First-principles data

porous organosilicate glass (SiCOH) with a CH3:Si ratio of 2:3 (Si₂₇C₁₈O₄₅H₅₄ model), reaction Si-CH3 + CH3OH → Si-OCH3 + CH4 of one molecule with one Si-CH3 bond, at one 1.84 Å bond picked as typical, with the attacked Si bonded to 3 O and 1 C, and the leaving C to 3 H and 1 Si at angles of 109°, 111° and 112° to the bond, before the molecule comes by r²SCAN+rVV10 (remark: the glass is a bond-switching model) -> Bader charge on Si at the site of attack 3.15 e, Bader effective charge of the departing C atom -0.76 e
SiOₓ glass (x = 1.5, simulated as Si₄₄O₆₆), reaction Si-Si + HCl → Si-Cl + H-Si of one molecule with one Si-Si bond, at one 2.31 Å bond picked as typical, with the attacked Si bonded to 1 O and 3 Si, and the leaving Si to 3 O and 1 Si at angles of 105°, 111° and 116° to the bond, with the molecule beside it, before it reacts by r²SCAN+rVV10 (remark: the glass is a bond-switching model) -> Bader charge on Si at the site of attack 1.19 e, Bader effective charge of the departing Si atom 2.31 e, Bader charge of the molecule-derived Cl -0.38 e, Bader charge on the transferred H atom 0.37 e
OH-containing amorphous SiO₂ (OH/Si molar ratio 1/6, cell composition Si₃₆O₇₅H₆), reaction Si-O + H2S → Si-SH + H-O of one molecule with one Si-O bond, at one 1.63 Å bond picked for a low transition state, with the attacked Si bonded to 4 O, and the leaving O to 2 Si at an angle of 136° to the bond, before the molecule comes by r²SCAN+rVV10 (remark: the glass is a bond-switching model) -> Bader charge on Si at the site of attack 3.26 e, Bader effective charge of the departing O atom -1.62 e
organosilicate glass (SiCOH) with 25% of the bridging O atoms replaced by CH₂ (Si₃₂C₁₆O₄₈H₃₂ supercell), reaction Si-C + H2S → Si-SH + H-C of one molecule with one Si-C bond, at one 1.85 Å bond picked for a low transition state, with the attacked Si bonded to 2 O and 2 C, and the leaving C to 2 H and 2 Si at angles of 106°, 111° and 114° to the bond, with the molecule beside it, before it reacts by r²SCAN+rVV10 (remark: the glass is a bond-switching model) -> Bader charge on Si at the site of attack 3.03 e, Bader effective charge of the departing C atom -1.47 e, Bader charge of the molecule-derived S 0.03 e, Bader charge on the transferred H atom 0.00 e
non-crystalline HfSiO₄, reaction Si-O + HBr → Si-Br + H-O of one molecule with one Si-O bond, at one 1.63 Å bond picked as typical, with the attacked Si bonded to 4 O, and the leaving O to 1 Si and 1 Hf at an angle of 137° to the bond, in the product by r²SCAN+rVV10 (remark: a learned potential made the glass; other bonds change too; the molecule splits at another bond first) -> Bader charge on Si at the site of attack 3.15 e, Bader effective charge of the departing O atom -1.34 e, Bader charge of the molecule-derived Br -0.69 e, Bader charge on the transferred H atom 0.60 e
amorphous TiSi2O6, reaction Si-O + H2O → Si-OH + H-O of one molecule with one Si-O bond, at one 1.61 Å bond picked for a low transition state, with the attacked Si bonded to 4 O, and the leaving O to 1 Si and 2 Ti at angles of 111° and 138° to the bond, with the molecule beside it, before it reacts by r²SCAN+rVV10 (remark: a learned potential made the glass; other bonds change too) -> Bader charge on Si at the site of attack 3.25 e, Bader effective charge of the departing O atom -1.44 e, Bader charge of the molecule-derived O -1.32 e, Bader charge on the transferred H atom 0.68 e
amorphous SiO2 of ordinary density, built by bond switching, reaction Si-O + HBr → Si-Br + H-O of one molecule with one Si-O bond, at one 1.6 Å bond picked as typical, with the attacked Si bonded to 4 O, and the leaving O to 2 Si at an angle of 147° to the bond, in the product by r²SCAN+rVV10 (remark: the glass is a bond-switching model; the attacked bond doesn't fully break) -> Bader charge on Si at the site of attack 3.21 e, Bader effective charge of the departing O atom -1.53 e, Bader charge of the molecule-derived Br -0.66 e, Bader charge on the transferred H atom 0.68 e
amorphous SiOC (9 at.% C, no H, modeled as Si₄₂C₁₀O₆₄), reaction Si-C + H2S → Si-SH + H-C of one molecule with one Si-C bond, at one 2.05 Å bond picked for a low transition state, with the attacked Si bonded to 2 O and 2 C, and the leaving C to 4 Si at angles of 100°, 101° and 113° to the bond, before the molecule comes by r²SCAN+rVV10 (remark: the glass is a bond-switching model) -> Bader charge on Si at the site of attack 2.95 e, Bader effective charge of the departing C atom -2.66 e
non-crystalline Hf₂Si₂O₅N₂, reaction Si-N + H2 → Si-H + H-N of one molecule with one Si-N bond, at one 1.69 Å bond picked as typical, with the attacked Si bonded to 2 O and 2 N, and the leaving N to 3 Si at angles of 120° and 151° to the bond, in the product by r²SCAN+rVV10 (remark: a learned potential made the glass; other bonds change too; the attacked bond doesn't fully break) -> Bader charge on Si at the site of attack 3.07 e, Bader effective charge of the departing N atom -2.01 e, AIM charge on the attacking hydrogen atom from the reactant molecule -0.67 e, Bader charge on the transferred H atom 0.43 e
non-crystalline Al₂SiO₅, reaction Si-O + HCl → Si-Cl + H-O of one molecule with one Si-O bond, at one 1.61 Å bond picked for a low product, with the attacked Si bonded to 4 O, and the leaving O to 1 Si and 1 Al at an angle of 113° to the bond, in the product by r²SCAN+rVV10 (remark: a learned potential made the glass; other bonds change too; the molecule splits at another bond first) -> Bader charge on Si at the site of attack 3.17 e, Bader effective charge of the departing O atom -1.42 e, Bader charge of the molecule-derived Cl -0.76 e, Bader charge on the transferred H atom 0.61 e
a-Si:H (10% H, H₁₂Si₁₀₈ cell), reaction Si-H + NH3 → Si-NH2 + H2 of one molecule with one Si-H bond, at one 1.5 Å bond picked as typical, with the attacked Si bonded to H at 1.50, Si at 2.33, Si at 2.35 and Si at 2.48 Å, and the leaving H to 1 Si, with the molecule beside it, before it reacts by r²SCAN+rVV10 (remark: a learned potential made the glass; other bonds change too; the molecule is no longer intact at the start) -> Bader charge on Si at the site of attack 0.28 e, Bader effective charge of the departing H atom -0.64 e, Bader charge of the molecule-derived N -1.44 e, Bader charge on the transferred H atom 0.48 e
borosilicate glass (BSG) with 4 B atoms per 15 Si atoms (Si₃₀B₈O₇₂ cell), reaction Si-O + NH3 → Si-NH2 + H-O of one molecule with one Si-O bond, at one 1.61 Å bond picked as typical, with the attacked Si bonded to 4 O, and the leaving O to 2 Si at an angle of 144° to the bond, at the transition state by r²SCAN+rVV10 (remark: the glass is a bond-switching model) -> Bader charge on Si at the site of attack 3.24 e, Bader effective charge of the departing O atom -1.51 e, Bader charge of the molecule-derived N -1.52 e, Bader charge on the transferred H atom 0.57 e